Within HISS, a (10-11) slab of ZrTa2Ir2Ga2 [R-3m, #166] (t_film = 11.1 Å) is found to have a calculated Eg of 0.0 eV.

Within r2SCAN, a (111)-oriented slab of K2TcCl6 (approximately 11 Å thick, with Rb on the outermost K sites) is found to have an E_vac − EF of 5.2 eV.

Within LDA, Pt2In3 [P-3m1] is found to have a density of states within about 0.4 eV of the Fermi energy of 0.272 states/eV per atom.

La substituting for U in UIr2 [Fd-3m] (1 in 8) was studied in HISS (remark: doubtful), where its total spin magnetic moment of the cell equals 17.02 μ_B.

Within rVV10, a neutral iron vacancy (V_Fe) in K2FeO6I [Fm-3m, #225] (40-atom host supercell) (remark: not the ground state; doubtful: the moment doesn't fit the electron count, so bands are partly filled on this k-mesh) is found to have a total spin magnetic moment of the cell of 17.14 μ_B and a largest single-site spin moment (m_max) of 3.758 μ_B.

Within HSE06, an antimony-on-phosphorus substitution (Sb_P) in CsPO2H2 [Pnma, #62] (1 out of 8) is found to have a calculated largest spacing between adjacent energy levels near the Fermi level of 6.039 eV and a calculated energy gap between occupied and unoccupied states of 6.039 eV.

CsNa2F3 [Immm, #71] was studied in HSE06, where its calculated minimum vertical band gap equals 7.697 eV.

A (11-20)-oriented slab of YScAu2Ga2 (approximately 9 Å thick, with Hg on the outermost Au sites) was studied in rev-vdW-DF2, where its calculated Eg equals 0.0 eV.

Within HSE06, a (100) slab of Co2NiAg [I4/mmm, #139] (t_film = 7.1 Å) (remark: doubtful: it includes the strain energy of another functional's geometry) is found to have a specific surface energy of 1.2 J/m².

The (010) surface of Cd4HgS5 [Imm2] (10.3 Å film) was studied in HSE06, where its calculated minimum vertical band gap equals 2.135 eV.

A sheet of WReS2Se2 [Cm] (1 layer) was studied in MS-B86bl, where its E_vac − EF equals 4.0 eV.

A (11-20) slab of Au2GeSb [R-3m, #166] (t_film = 5.9 Å) was studied in r2SCAN+SOC, where its E_vac − EF equals 4.8 eV.

Pb2FeNbO6 [I4/mmm, #139] was studied in BEEF-vdW (remark: not the ground state), where its density of states within about 0.4 eV of the Fermi energy equals 0.136 states/eV per atom, its spin polarization around the Fermi energy equals 3.24 % and its largest single-site spin moment (m_max) equals 3.996 μ_B. When PbFe0.5Nb0.5O3 (alloy, rhombohedral perovskite, R3) is measured, the ordered moment is 2.55 μB (polycrystal, for Fe, 4.2 K, neutron diffraction).

Sn3PtS8 [P2/m, #10] was studied in rev-vdW-DF2 (remark: doubtful), where its CBM effective mass equals 0.55 m_e.

K2PtI2Br2 [Cmmm] was studied in MACE-MPA-0+D3(BJ) (machine-learned potential), where its mean atomic volume equals 36 Å³ per atom.

The (110) surface of Sc8RuCu2 [C2/m] (13.4 Å film) was studied in rev-vdW-DF2, where its calculated Eg equals 0.0 eV.